First-principles data

Sc₃TaNb₂C₆ [C2/m, no. 12], Nb_{Sc}× center (site 2 of 2), 36-atom cell, from the pure elements; DFT-LDA (remark: doubtful: it includes the strain energy of another functional's geometry); ΔEf: -0.06 eV